Calculated properties

| crystal | space group | system | functional | computed band gap [eV] |
|---|---|---|---|---|
| CsAgAsCl6 | C2 | uniaxially strained by +1% along [001] | PBEsol | 0.00 |
| CaAgO2 | P4/mmm | at the lattice parameters of SrAgO2 | HSE06 | 0.00 |
| SrSnF6 | Fm-3m | - | DD-r²SCANH | 12.88 |
| ZrSi2C3 | Imm2 | uniaxially strained by -1.5% along [010] | sX-LDA | 0.83 |
| InGaAlBP4 | I-4 | - | HSE06 | 1.82 |
| 2H delafossite CuAlO2 | - | - | MN15 | 5.79 |
| SiSeH2 | Cm | at the lattice parameters of SiSH2 | HSE06 | 2.07 |
| zinc-blende GaBi | - | - | mBEEF | 0.00 |